r2SCAN+rVV10 predicts that the copper beryllium gallium selenide CuBeGaSe3 (Cc, monoclinic) has an elastic shear modulus of 38 GPa and a Young's modulus of elasticity of 98 GPa.
r2SCAN gives Zr3Al3C5 (P63/mmc) an elastic shear modulus of 166 GPa and a Young's modulus of elasticity of 392 GPa. Experiment gives Zr3Al3C5 (P63/mmc) a shear modulus of 157 GPa (ceramic) and a Young's modulus of 374 GPa (ceramic).
r2SCAN predicts that intermetallic CrCoIr2 (Pmm2, orthorhombic) has an elastic shear modulus of 130 GPa and a Young's modulus of elasticity of 329 GPa.
r2SCAN predicts that the vanadium molybdenum oxide V3MoO6 (R32, rhombohedral) has an elastic shear modulus of 61 GPa and a Young's modulus of elasticity of 168 GPa.
r2SCAN predicts that Y3Fe2Si3 (Cmcm) has an elastic shear modulus of 69 GPa and a Young's modulus of elasticity of 165 GPa.
r2SCAN+rVV10 predicts that CaB4O6F2 (P-1, triclinic) has an elastic shear modulus of 24 GPa and a Young's modulus of elasticity of 56 GPa.
r2SCAN+rVV10 predicts that Ag2I3Br (P-1) has an elastic shear modulus of 8 GPa and a Young's modulus of elasticity of 22 GPa.
r2SCAN+U predicts that FeTiSbO6 (P42nm, tetragonal) has an elastic shear modulus of 108 GPa and a Young's modulus of elasticity of 278 GPa.
r2SCAN gives Ta2TeSe2 (P21/m, monoclinic) an elastic shear modulus of 45 GPa and a Young's modulus of elasticity of 111 GPa.
r2SCAN gives Mg2SnGeP4 (I-4) an elastic shear modulus of 32 GPa and a Young's modulus of elasticity of 83 GPa.
r2SCAN gives the potassium sodium chloride K2NaCl3 (P-3m1, trigonal) an elastic shear modulus of 12 GPa and a Young's modulus of elasticity of 29 GPa.
r2SCAN+rVV10 predicts that chalcopyrite CdGeAs2 has an elastic shear modulus of 31 GPa and a Young's modulus of elasticity of 80 GPa. In experiments on it, the shear modulus is 28 GPa and the Young's modulus is 76 GPa.